According to r2SCAN+U, Mg2Ni2Ta2O9 [P-3c1] (metal: Mg) has a reduction limit V_red (vs. Mg) of 1.87 V, a gravimetric magnesium storage capacity in the initial reduction step of 160 mAh/g, an anodic limit vs. Mg of 3.07 V and a Mg capacity of the first oxidation step of 60 mAh/g.